Computed values

rock salt sodium fluoride [Fm-3m], biaxially strained by +2% in the (001) plane, cell otherwise fixed
functional: MACE-MPA-0 (machine-learned potential)
ΔE vs. the undeformed cell: 3.099 meV atom⁻¹
⟨σ∥⟩ (tension positive): 1.788 GPa

delta-AuSn [P63/mmc], +2% strain applied along the [11-20] axis
functional: PBEsol
remark: doubtful
ΔE vs. the undeformed cell: 0.570 meV atom⁻¹